crystal; symmetry; system; functional; lattice thermal conductivity along the a axis [W/mK]; lattice thermal conductivity along the b axis [W/mK]; c-axis phonon thermal conductivity kph [W/mK]
AgCoPO4; P-1; at 300 K; r2SCAN+U; 1.1; 1.2; 1.1